DFT results

crystal & symmetry & case & theory & remark & defect concentration for a 10% reduction in lattice thermal conductivity at 300 K [per cm³] & defect concentration for a 50% reduction in lattice thermal conductivity at 300 K [per cm³] \\
\hline
3C-silicon carbide & F-43m, cubic & substitutional Sr on the C site (SrC), +4 charge state, excluding phonon scattering by free carriers & r²SCAN + T-matrix and Boltzmann transport & this method missed its lab check on dopants that give free carriers; the defect's scattering is probably a little low; rough, as an atom is too loosely held to be harmonic & 2.4e+18 & 3.8e+19 \\